First-principles data

1. Pd3Ni4 [R-3m], spins alternating (11-20) planes: PBE magnetic moment 0.00 μB per atom
2. Pb2ZrTiO6 [Pmm2], started as Pm: PBEsol+U energy relative to the Pmm2 structure 0.00 meV/atom